Relaxed structures from a DFT study of La on B's site in Al7BN8 (Cm)

They can include metastable forms and reference structures, such as a clean host or a free molecule. Learned potentials proposed many of the starting structures, and made any amorphous part.

A periodic cell (Al42B5LaN48, charge +2), relaxed in HSE06 with forces of up to 0.12 eV/Å left:
96
Lattice="9.7657 0 0.0055 4.8829 -9.1373 0.0027 -0.0177 0 -10.5579" pbc="T T T"
Al 4.894 -9.126 -10.544
N 7.994 -9.128 -10.469
Al 9.887 -9.127 -10.547
Al 5.02 -6.072 -10.541
N 12.921 -6.103 -10.54
Al 9.895 -3.064 -10.539
N 8.035 -3.032 -10.54
Al 7.384 -7.506 -9.757
Al 2.479 -1.609 -9.841
N 10.404 -7.58 -9.698
Al 12.247 -7.591 -9.711
N 5.516 -1.554 -9.71
Al 7.369 -1.537 -9.731
N 5.499 -7.629 -9.599
Al 2.492 -4.645 -9.647
N 10.378 -4.591 -9.608
N 5.498 -4.538 -9.611
Al 7.382 -4.5 -9.635
N 10.384 -1.499 -9.593
N 8.1 -7.242 -8.056
N 3.29 -2.02 -8.146
Al 4.763 -7.49 -7.902
Al 9.95 -7.487 -7.921
Al 5.195 -1.628 -7.913
Al 9.617 -1.63 -7.902
N 12.653 -7.486 -7.804
N 3.048 -4.83 -7.795
Al 4.957 -4.602 -7.846
Al 9.823 -4.542 -7.845
N 7.923 -4.314 -7.774
N 7.741 -1.628 -7.817
La 2.565 -0.057 -7.138
N 5.059 -9.129 -6.989
N 10.216 -9.135 -6.991
Al 12.169 -9.117 -6.959
N 5.551 -6.123 -6.987
B 12.204 -6.089 -6.981
N 10.612 -6.03 -6.972
Al 7.391 -5.928 -6.987
Al 2.49 -3.274 -6.973
N 5.73 -3.112 -6.966
B 7.323 -3.067 -6.972
N 10.435 -2.995 -6.997
N 12.766 -6.09 -5.398
N 7.882 -3.028 -5.404
Al 4.893 -6.09 -5.26
N 8.002 -6.096 -5.253
N 3.115 -3.011 -5.268
Al 9.773 -3.029 -5.258
N 12.769 -9.128 -5.221
Al 9.885 -6.072 -5.235
Al 5.003 -3.049 -5.233
Al 9.825 -9.125 -5.118
Al 14.622 -9.125 -5.099
N 7.973 -9.124 -4.928
N 5.505 -4.594 -4.357
Al 7.387 -4.582 -4.362
Al 2.508 -4.542 -4.361
N 10.395 -4.522 -4.358
N 5.487 -7.589 -4.328
N 10.406 -7.581 -4.316
Al 12.255 -7.593 -4.318
N 5.518 -1.536 -4.319
Al 7.37 -1.526 -4.322
N 10.372 -1.53 -4.331
Al 7.38 -7.522 -4.221
Al 2.495 -1.586 -4.217
Al 4.975 -4.561 -2.581
Al 9.854 -4.566 -2.58
N 12.818 -7.749 -2.496
Al 4.964 -7.612 -2.537
Al 9.855 -7.573 -2.544
N 7.939 -4.677 -2.539
N 3.057 -4.445 -2.541
Al 4.973 -1.546 -2.545
Al 9.847 -1.51 -2.536
N 7.938 -1.38 -2.501
N 7.937 -7.42 -2.426
N 3.052 -1.698 -2.424
N 5.576 -9.131 -1.694
Al 7.413 -9.118 -1.689
N 10.599 -9.129 -1.738
B 12.245 -9.128 -1.729
N 5.724 -6.077 -1.728
N 10.456 -6.06 -1.708
Al 12.289 -6.082 -1.703
B 7.373 -6.047 -1.714
B 2.484 -3.08 -1.723
N 5.575 -3.061 -1.715
Al 7.408 -3.049 -1.709
N 10.61 -3.045 -1.723
N 7.877 -6.001 -0.183
N 3.002 -3.14 -0.188
N 12.785 -9.132 -0.136
Al 9.774 -6.064 -0.011
Al 4.901 -3.076 -0.021

A periodic cell (Al42B5LaN48, charge +2), relaxed in DD-RSH-CAM with forces of up to 0.12 eV/Å left:
96
Lattice="9.7657 0 0.0055 4.8829 -9.1373 0.0027 -0.0177 0 -10.5579" pbc="T T T"
Al 4.893 -9.124 -10.546
N 7.993 -9.128 -10.469
Al 9.887 -9.128 -10.547
Al 5.017 -6.072 -10.542
N 12.918 -6.103 -10.54
Al 9.891 -3.064 -10.541
N 8.033 -3.031 -10.541
Al 7.385 -7.506 -9.755
Al 2.474 -1.607 -9.845
N 10.403 -7.581 -9.699
Al 12.244 -7.59 -9.71
Al 2.488 -4.647 -9.651
N 5.518 -1.554 -9.711
Al 7.367 -1.535 -9.734
N 5.498 -7.627 -9.601
N 10.375 -4.59 -9.61
N 5.496 -4.538 -9.613
Al 7.379 -4.499 -9.639
N 10.382 -1.499 -9.596
N 8.099 -7.248 -8.055
N 3.292 -2.02 -8.145
Al 4.762 -7.484 -7.907
Al 9.946 -7.483 -7.925
Al 5.209 -1.626 -7.915
Al 9.616 -1.636 -7.906
N 12.659 -7.486 -7.805
N 3.048 -4.82 -7.798
Al 4.96 -4.605 -7.847
Al 9.822 -4.542 -7.846
N 7.922 -4.319 -7.774
N 7.744 -1.621 -7.819
La 2.568 -0.059 -7.114
N 5.062 -9.129 -6.99
N 10.214 -9.134 -6.99
Al 12.164 -9.113 -6.959
N 5.551 -6.123 -6.987
B 12.203 -6.088 -6.985
N 10.612 -6.029 -6.973
Al 7.392 -5.933 -6.988
Al 2.485 -3.276 -6.966
N 5.729 -3.113 -6.967
B 7.321 -3.074 -6.971
N 10.434 -2.996 -6.997
N 12.768 -6.09 -5.397
N 7.883 -3.029 -5.403
Al 4.895 -6.091 -5.26
N 8.002 -6.097 -5.253
N 3.115 -3.011 -5.267
Al 9.774 -3.03 -5.258
N 12.769 -9.127 -5.224
Al 9.886 -6.071 -5.236
Al 5.004 -3.05 -5.233
Al 9.831 -9.125 -5.113
Al 14.615 -9.126 -5.092
N 7.982 -9.124 -4.917
N 5.505 -4.594 -4.358
Al 7.386 -4.584 -4.362
Al 2.507 -4.541 -4.359
N 10.395 -4.523 -4.359
N 5.489 -7.591 -4.329
N 10.406 -7.579 -4.315
Al 12.253 -7.595 -4.321
N 5.519 -1.539 -4.319
Al 7.368 -1.523 -4.326
N 10.373 -1.529 -4.332
Al 7.382 -7.522 -4.22
Al 2.497 -1.586 -4.213
Al 4.976 -4.56 -2.581
Al 9.855 -4.567 -2.581
N 12.818 -7.746 -2.499
Al 4.965 -7.613 -2.537
Al 9.857 -7.571 -2.545
N 7.94 -4.675 -2.541
N 3.058 -4.446 -2.541
Al 4.974 -1.548 -2.546
Al 9.848 -1.51 -2.536
N 7.939 -1.382 -2.505
N 7.937 -7.422 -2.427
N 3.053 -1.696 -2.424
N 5.576 -9.131 -1.695
Al 7.411 -9.117 -1.686
N 10.597 -9.129 -1.738
B 12.244 -9.127 -1.73
N 5.723 -6.078 -1.727
N 10.456 -6.06 -1.708
Al 12.288 -6.081 -1.703
B 7.373 -6.05 -1.71
B 2.486 -3.08 -1.719
N 5.575 -3.061 -1.717
Al 7.407 -3.049 -1.709
N 10.609 -3.045 -1.722
N 7.877 -6.002 -0.181
N 3.003 -3.137 -0.182
N 12.787 -9.13 -0.134
Al 9.774 -6.065 -0.012
Al 4.904 -3.075 -0.024
